DFT results

the RPA on a reaction (on r²SCAN's orbitals) run on orthorhombic ScIrH3 in Cmcm, No. 63, reaction: emptying_H2 finished: mean energy to give off all its H2 by the RPA = 0.35 eV per molecule
the RPA on a reaction (on r²SCAN's orbitals, with some energies from r²SCAN) run on Cs2Mg3H8 in C2/m (remark: from its rivals) finished: mean energy to give off all its H2 by the RPA = 1.10 eV per molecule
the RPA on a reaction (on r²SCAN's orbitals) run on Na2NiH6 in Fm-3m, reaction: emptying_H2 finished: mean energy to give off all its H2 by the RPA = 0.50 eV per molecule
the RPA on a reaction (on r²SCAN's orbitals) run on trigonal LiFeAlH6 in P31c, No. 159 finished: mean energy to give off all its H2 by the RPA = 0.42 eV per molecule
the RPA on a reaction (on r²SCAN's orbitals, with some energies from r²SCAN) run on cubic NaYIrH6 in F-43m, No. 216 (remark: from its rivals) finished: mean energy to give off all its H2 by the RPA = 0.83 eV per molecule